## unsupported 6-cation-layer (100) slab cleaved from ferroelectric o-HfO2 (Pca21), polar axis c, with 1 × (O replaced by 2 F) on each face per 25 Å² cell
one-shot HSE06 on r2SCAN+rVV10 orbitals and geometries results
remark: not checked against measurements; the k-mesh can miss a band edge
E_vac − E_VBM averaged over both surfaces: 9.08 eV
mean of the top- and bottom-surface EAs: 2.79 eV
theoretical energy gap (counting any surface states): 6.29 eV

## a free-standing (100) film of 8 cation layers cut from antipolar orthorhombic (Pbca) ZrO2, indexed on a 10.1 × 5.3 × 5.1 Å cell, bare
HSE06 on r2SCAN+rVV10 geometries results
remark: this method missed its lab check; the k-mesh can miss a band edge
ionization energy from the bulk VBM averaged over both surfaces: 8.50 eV

## slab model of the monoclinic Hf0.5Zr0.5O2 (010) surface (P21/c, free-standing, 2 cation layers), Hf and Zr in alternate planes, bare
HSE06 on r2SCAN+rVV10 geometries results
remark: not checked against measurements; it may have no barrier to the lower form; only metastable; the k-mesh can miss a band edge
ionization potential (IP) at the face with the higher vacuum level: 8.28 eV
IE (lower-E_vac face): 8.04 eV
EA (higher-vacuum-level surface): 3.59 eV
electron affinity E_ea of the termination with the lower vacuum energy: 3.36 eV
theoretical energy gap (counting any surface states): 4.69 eV

## unsupported (10-10) nanosheet of 6 cation layers taken from the wurtzite polymorph of ZnO (P6_3mc), 2×1 cell, with 1 × (3 O replaced by 2 N) on each face per 34 Å² cell
r2SCAN+rVV10 results
remark: not checked against measurements; the k-mesh can miss a band edge
E_vac − E_VBM averaged over both surfaces: 5.08 eV
mean of the top- and bottom-surface EAs: 4.35 eV
theoretical energy gap (counting any surface states): 0.73 eV